PBEsol at r²SCAN's lattice predicts that a defect pair of O-site C and Hf-site La in monoclinic HfO2 (#14) (charge +3, at a 3-fold site of O, C1 symmetry, local vibrational mode: the 3rd highest of 3) (remark: its lab check passed, but had no case like this; may lie within the host's longitudinal optical band) has a mode frequency (harmonic) of 828 cm-1.